Calculated properties

HfSe3Tl2(010) [P21/m, no. 11] (7.9-Å-thick slab) was studied in EV93, where its IP equals 4.99 eV. Within GAM, mercury replacing aluminum in Heusler AlNi2V (1-in-8 replacement) is found to have an average DOS within approximately ±0.4 eV of the Fermi level of 1.139 states/eV per atom. Within rVV10, a 2D slab of MoPtS6Sn [P312, no. 149] (layer number N = 1) is found to have a cleavage energy of 0.40 J m-2. Within HSE06, hydrogen replacing oxygen (site 3 of 3) in MgO4Se [Pnma, no. 62] (1-in-32 replacement) is found to have a calculated largest energy gap near the Fermi level of 2.475 eV, a calculated HOMO-LUMO gap of 2.475 eV, a total magnetic moment per cell of 1 μ_B and a maximum local spin moment of 0.322 μ_B. Within N12, Al2CY6(111) [Fm-3m, no. 225] (22.1-Å-thick slab) is found to have an average DOS within approximately ±0.2 eV of the Fermi level of 0.723 states/eV per atom. Within rev-vdW-DF2, Si substituting for Ge in IrGe2 [Fm-3m] (1 in 16) is found to have an average DOS within approximately ±0.4 eV of the Fermi level of 0.441 states/eV per atom. Within LDA, neutral interstitial tin in CaIn2SnTe4 [P2/m, no. 10] (32 atoms/cell) is found to have an average DOS within approximately ±0.4 eV of the Fermi level of 0.385 states/eV per atom. CoRu4Ta2Ti3 [P4mm, no. 99] was studied in r2SCAN, where its calculated bandgap equals 0.00 eV. Br2Cl4Fr2Po(101) [I4/mmm, no. 139] (12.4-Å-thick slab) was studied in HSE06, where its specific surface energy equals 0.05 J m-2. Ba2MgSn2 [C2/m, no. 12] was studied in r2SCAN, where its volume per atom equals 35.4 Å³ per atom. Within HSE06, neutral sulfur on the selenium site (site 1 of 4) in Pb6S3Se4Sn [P1, no. 1] (28 atoms/cell) is found to have a calculated largest energy gap near the Fermi level of 0.508 eV and a calculated HOMO-LUMO gap of 0.508 eV. Within r2SCAN, Co6Fe5Ga [Immm, no. 71] is found to have a calculated bandgap of 0.00 eV. The (100) surface of Fe10Si [C2/m] (14.9 Å film) was studied in HSE12, where its average DOS within approximately ±0.2 eV of the Fermi level equals 0.257 states/eV per atom, its spin polarization near the Fermi level equals -8.64 % and its maximum local spin moment equals 3.313 μ_B. Within PET-MAD-S 1.6 (machine-learned potential), a neutral vacant aluminum site in AlPt7 [Fm-3m, no. 225] (Al-rich limit, 32-atom supercell) is found to have a defect formation enthalpy ΔHf of 2.78 eV. A (10-10) surface slab of CoPd (~9 Å thick ({211} of the parent cubic lattice), outermost Pd replaced by Cu) was studied in PBEsol, where its work function φ equals 4.78 eV. A neutral Pt vacancy (next to 6 Se) in Sn2Pt2SSe7 [P1] (36-atom cell, from the pure elements) was studied in r2SCAN+rVV10, where its defect formation enthalpy ΔHf equals 3.42 eV. Potassium replacing rubidium in AlH6LiRb2 [Fm-3m, no. 225] (1-in-8 replacement) was studied in PBEsol, where its energy of substitution equals -0.08 eV. In5N2P3(010) [Cm, no. 8] (7.8-Å-thick slab) was studied in optB88-vdW, where its conduction band minimum below the vacuum level equals 4.42 eV. CaAg2Ge2 [Fmmm] was studied in PBEsol+D3(BJ), where its average DOS within approximately ±0.4 eV of the Fermi level equals 0.322 states/eV per atom. The (11-20) surface of In3GaTe4 [R-3m] (6.4 Å film) was studied in PBEsol, where its calculated bandgap equals 0.00 eV. Within r2SCAN+SOC, a neutral vacant tungsten site (site 2 of 3) in N4VW3 [Pmm2, no. 25] (32 atoms/cell) is found to have an average DOS within approximately ±0.4 eV of the Fermi level of 0.389 states/eV per atom. A neutral vacant yttrium site in Cu3P2Y [P-1, no. 2] (24 atoms/cell) was studied in HSE12s, where its average DOS within approximately ±0.4 eV of the Fermi level equals 0.165 states/eV per atom. Within r2SCAN+rVV10, Br substituting for O (4-fold site) in Ba4Ta2O9 [P63/m] (1 in 18) is found to have an energy of substitution of 3.04 eV. Pd5ScZn4 [P4/mmm, no. 123] was studied in PBEsol, where its average DOS within approximately ±0.2 eV of the Fermi level equals 0.327 states/eV per atom. Within HSE06, Au4Ti(100) [I4/m, no. 87] (6.5-Å-thick slab) is found to have a calculated bandgap of 0.00 eV. Within BEEF-vdW, cadmium replacing copper in CuLi5O4 [C2/m, no. 12] (1-in-7 replacement) (remark: doubtful: it includes the strain energy of another functional's geometry) is found to have an energy of substitution of 0.64 eV. Within HSE06, cobalt replacing platinum in Mg5PtRh2 [Pbam, no. 55] (1-in-4 replacement) is found to have an energy of substitution of 3.03 eV. Within PET-OMat-S (machine-learned potential), sulfur replacing arsenic in As2Cr [Pnn2, no. 34] (1-in-24 replacement) is found to have an energy of substitution of -0.52 eV. The (110) surface of Ca2NbN3 [C2/c] (10.8 Å film) was studied in TPSS, where its conduction band minimum below the vacuum level equals 1.10 eV. Within r2SCAN, CrH6Rb3(110) [Fm-3m, no. 225] (6.2-Å-thick slab) is found to have a magnetization M of 0.30 μ_B/atom. Within r2SCAN, AgCu3In [P-1, no. 2] is found to have an average DOS within approximately ±0.2 eV of the Fermi level of 0.268 states/eV per atom. Within HSE06, a neutral vacant molybdenum site in AsHfMo [P31m, no. 157] (27 atoms/cell) is found to have an average DOS within approximately ±0.4 eV of the Fermi level of 0.357 states/eV per atom.